Q: What does SevenNet-0 (machine-learned potential) give for hexagonal AgAl (P6̄m2, no. 187) (+2.4% uniaxial strain along [0001], other dimensions held)?
A: The lowest optical phonon at the zone centre (negative if imaginary) is 99.26 cm⁻¹.

Q: What does MACE-MPA-0 (machine-learned potential) give for rhombohedral ScAl₃O₆ (R3, no. 146) (+2.4% uniaxial strain along [0001]) (remark: without LO-TO splitting)?
A: The highest zone-center phonon frequency is 689 cm⁻¹.

Task: estimate the LAK result for rhombohedral Rb₂ZnSeSO₆ (R3̄m, no. 166) (remark: doubtful: it includes the strain energy of another functional's geometry).
Answer: formation energy -1.7 eV per atom

Task: estimate the DFT-LDA result for rhombohedral BiAl₃O₆ (R3, no. 146) (remark: without LO-TO splitting).
Answer: highest zone-center phonon frequency 748 cm⁻¹